{"compound": "wurtzite GaN", "space_group": "P6_3mc", "system": "Be–Fe complex (Be_i–Fe_Ga), charge +2, spin 5/2, about Cs symmetry, nucleus: N with 1 Fe at 1.95 Å and 3 Ga at 1.95 to 1.96 Å, 1.95 Å from the atom with the most spin, mean of 2 alike", "method": "HSE06", "¹⁴N isotropic hyperfine coupling constant [MHz]": 4.89, "axial part b of the ¹⁴N hyperfine interaction (A∥ = a_iso + 2b) [MHz]": 1.05, "e²Qq/h (¹⁴N) [MHz]": -0.57, "asymmetry parameter η": 0.03, "spin-up minus spin-down electron count in the atom's Voronoi cell [electrons]": 0.182, "s contribution to the site's PAW-sphere spin magnetisation [electrons]": 0.010}
{"compound": "cubic BN", "system": "vacancy–S complex (V_B–S_N), charge +1, spin 1/2, about Cs symmetry, nucleus: N with 3 B at 1.53 to 1.56 Å, 2.86 Å from the atom with the most spin", "method": "PBEsol on HSE06 geometries", "remark": "may be spin-contaminated", "¹⁴N isotropic hyperfine coupling constant [MHz]": -24.6, "axial part b of the ¹⁴N hyperfine interaction (A∥ = a_iso + 2b) [MHz]": -16.5, "e²Qq/h (¹⁴N) [MHz]": 1.93, "spin-up minus spin-down electron count in the atom's Voronoi cell [electrons]": -0.289}